DFT-HSE06 predicts that the (V(O)–Nb(Hf)) defect complex in baddeleyite-type HfO₂ has an E_bind (isolated defects minus complex) for Nb(Hf)⁺¹ + V(O)⁺² → (Nb(Hf)-V(O))⁺³ of -0.35 eV, an E_bind (isolated defects minus complex) for Nb(Hf)⁺¹ + V(O)⁺¹ → (Nb(Hf)-V(O))⁺² of 0.23 eV, an E_bind (isolated defects minus complex) for Nb(Hf)⁰ + V(O)⁺¹ → (Nb(Hf)-V(O))⁺¹ of 0.47 eV, an E_bind (isolated defects minus complex) for Nb(Hf)⁰ + V(O)⁰ → (Nb(Hf)-V(O))⁰ of 0.62 eV, an E_bind (isolated defects minus complex) for Nb(Hf)⁻¹ + V(O)⁰ → (Nb(Hf)-V(O))⁻¹ of 0.53 eV and an E_bind (isolated defects minus complex) for Nb(Hf)⁻¹ + V(O)⁻¹ → (Nb(Hf)-V(O))⁻² of 0.47 eV.